{"compound": "H-covered, 2×2-reconstructed GaP(001) surface", "system": "neutral B atom on Ga's site, dimers with one H each, 1.18 nm² simulation cell", "method": "rev-vdW-DF2//r2SCAN+rVV10", "remark": "r2SCAN+rVV10 missed its lab check", "segregation energy from the tenth atomic layer to the second atomic layer (negative if favourable) [eV]": -0.13, "segregation energy from the tenth atomic layer to the fourth atomic layer (negative if favourable) [eV]": -0.44, "segregation energy from the tenth atomic layer to the sixth atomic layer (negative if favourable) [eV]": -0.01, "segregation energy from the tenth atomic layer to the eighth atomic layer (negative if favourable) [eV]": -0.12}